DFT (PBEsol) predicts that the F$_{\mathrm{i}}$ defect in zinc blende gallium(III) phosphide (charge state -1) has a F–Ga distance to the 4 nearest Ga neighbors of 2.26 Å, a harmonic fluorine–gallium stretch constant for the 4 closest gallium atoms of -0.2 eV/Å², a F–P distance to the 6 nearest P neighbors of 2.81 Å and a harmonic fluorine–phosphorus stretch constant for the 6 closest phosphorus atoms of 2.0 eV/Å².
DD-PBE0 on HSE06 geometries gives interstitial O next to interstitial O in alpha-quartz SiO2 in P3221 (charge +1, spin 1/2, about C2 symmetry, nucleus: Si with 4 O at 1.60 to 1.64 Å, 2.75 Å from the atom with the most spin, mean of 2 alike) (remark: the isotropic part lacks core polarization) an isotropic ²⁹Si hyperfine parameter A$_{iso}$ of -0.49 MHz and an anisotropic HF interaction constant b for ²⁹Si (defined by A∥ = a + 2b) of -0.53 MHz.
harmonic transition-state theory on optB88-vdW//rev-vdW-DF2 gives the reaction Al(CH3CH(CH2)CH3)* → Al* + CH3CH(CH2)CH3* on Al-terminated Al3Ti(110) (remark: the same calculation in rev-vdW-DF2 missed its lab check on barriers) a 200 °C forward rate constant, log10(k/s⁻¹) of 1.3, a 300 °C forward rate constant, log10(k/s⁻¹) of 3.3, a 400 °C forward rate constant, log10(k/s⁻¹) of 4.7 and a log10 of the site-normalized backward rate constant in s⁻¹ at unit coverages, 300 °C of 7.4.
r2SCAN + Boltzmann transport predicts that tetragonal Pd$_{5}$AgP in P4/mmm, no. 123 (remark: this method missed its lab check) has an electron-phonon resistivity at 295 K along [100] of 8.87 μΩ cm, a ρ$_{ph}$ along the c axis at 295 K of 10.6 μΩ cm and a direction-averaged phonon-limited resistivity at 295 K of 9.39 μΩ cm.
rev-vdW-DF2 predicts that the elementary step CH$_{3}$CH$_{2}$C* → CH$_{3}$CHC* + H* at the N/Ti-terminated (100) surface of TiN (remark: not checked against measurements) has a reaction energy for separately adsorbed reactants and products of 0.55 eV.
DFT (r2SCAN) predicts that AlN (wurtzite), Mg content 16.7% and Hf content 16.7% of cation sites ((0001) film, in-plane biaxial strain 0%, a single quasi-random Al$_{32}$Mg$_{8}$Hf$_{8}$N$_{48}$ configuration) (remark: not checked against measurements) has a √(C$_{33}$^D/ρ) of 7.70 km s⁻¹.
a mean-field microkinetic model on rev-vdW-DF2 (worse than guessing on published processes) gives thermal ALD of rhodium on (211)-oriented rhodium by sequential exposure to Rh(C$_{2}$H$_{4}$)$_{2}$(acetylacetonate) and SiH$_{4}$ (doses: 10 Pa for 2 s then 100 Pa for 10 s, with 5 s purges, acac: acetylacetonate) (remark: this model missed its lab check; every site acts as a step edge in the model; the model has no sink for the precursor's carbon, so any that stays limits growth; saturation is unsure, as dense layers rebuild the surface; no growth of Rh, with solid Si favoured; that may be false, as this functional puts deposition too far uphill) a net GPC (Rh, 100 °C) of 0.00 atoms/nm², a net GPC (Rh, 200 °C) of 0.00 atoms/nm², a net GPC (Rh, 300 °C) of 0.00 atoms/nm² and a net GPC (Rh, 400 °C) of 0.00 atoms/nm².
PBE0-D3(BJ)//ωB97X-D3(BJ) gives the gas-phase dissociative electron attachment e⁻ + InCl(OtBu) → In(OtBu)⁻ + Cl (remark: not checked against measurements) an E$_{th}$ (thermochemical, 0 K) of 1.89 eV.
LAK on r2SCAN geometries gives an In atom (bonded to 6 O; 3.88 Å from the defect) at an O vacancy holding one H (charge +1; as H on metal; the missing O was bonded to 2 In and 2 Ga; nearest metals Ga at 1.8 Å, In at 2.1 Å, Ga at 2.3 Å, In at 2.5 Å and In at 3.6 Å) in a-InGaZnO$_{4}$ model prepared by cooling at 270 K/ps (remark: such values missed their lab check, which had only other elements; a learned potential made the glass) a C_Q(¹¹⁵In) of 224 MHz.
RPBE//rev-vdW-DF2 gives the surface reaction CH$_{3}$CHC* → CH$_{2}$CHC* + H* on the Al-terminated γ-TiAl(110) surface an intrinsic activation energy of the surface step, from the adsorbed reactant of 1.24 eV.
HSE06-D3(BJ)//r2SCAN+rVV10 predicts that the reaction Si2H6(g) → SiH3* + SiH3* (dissociative adsorption) at two neighbouring atoms of a step's edge (bare Si and bare Si) on otherwise H-saturated Si(001)(2×1) containing SB steps without rebonding (4.73 nm² supercell) (remark: r2SCAN+rVV10 missed its lab check on barriers; a spin crossing wasn't calculated; its electronic state is in doubt) has a forward reaction barrier from the adsorbed state of 0.73 eV, a transition-state energy relative to the separated reactants of 0.11 eV, a backward reaction barrier of 2.82 eV and an overall reaction barrier, maximum energy rise from any state to a subsequent state of 0.73 eV.
r2SCAN+rVV10 predicts that an unsupported (100) nanosheet comprising 8 cationic layers of t-HfO$_{2}$ (P42/nmc) (Miller indices refer to a 3.6 × 3.6 × 5.2 Å cell, 1 O per 37 Å² cell on each surface replaced by 2 F each) (remark: not checked against measurements) has an E(parent bulk) − E(monoclinic P21/c bulk) of 127.8 meV per cation.
transition-state theory with Eckart tunneling on ωB97M-V//ωB97X-D3(BJ) gives the gas-phase proton-transfer reaction MoO$_{2}$Br$_{2}$ + HI → MoO$_{2}$BrI + HBr (remark: this method missed its lab check on rates) a log10(k$_{∞}$/k$_{coll}$) at 100 °C of -13.0, a log10(k$_{∞}$/k$_{coll}$) at 200 °C of -11.0, a log10(k$_{∞}$/k$_{coll}$) at 300 °C of -9.8 and a log10(k$_{∞}$/k$_{coll}$) at 400 °C of -8.8.
DFT (r2SCAN) predicts that ZnO (wurtzite), Li content 25% and Ga content 25% of cation sites (cell and ions relaxed to zero stress, one Zn$_{24}$Li$_{12}$Ga$_{12}$O$_{48}$ SQS cell, single ferroelectric domain) (remark: not checked against measurements) has a stiffness matrix element C11 of 167 GPa, a stiffness matrix element C12 of 85 GPa, a stiffness matrix element C13 of 76 GPa, a stiffness matrix element C33 of 175 GPa and a stiffness matrix element C44 of 40 GPa.
RPBE gives Ta at the Σ7 (321)[$\bar{1}$11] symmetric tilt grain boundary in bcc Mo (solute concentration at the boundary of 1 atom/0.93 nm²) (remark: the same calculation in r2SCAN missed its lab check) a solute segregation energy to the lowest-energy site from a substitutional site in bulk Mo (negative if bound) of -0.16 eV.
DD-PBE0 on HSE06 geometries predicts that the F$_{\mathrm{C}}$ defect in 4H-silicon carbide in P6$_{3}$mc, no. 186 (4H polytype, charge +2, spin 1/2, on the quasi-cubic site of C, about Cs symmetry, nucleus: Si with 3 C at 1.82 to 1.85 Å and 1 F at 1.87 Å, 3.52 Å from the atom with the most spin) (remark: this charge is never the stable one; the isotropic part lacks core polarization) has an isotropic ²⁹Si hyperfine parameter A$_{iso}$ of -16.3 MHz and an anisotropic HF interaction constant b for ²⁹Si (defined by A∥ = a + 2b) of -6.18 MHz.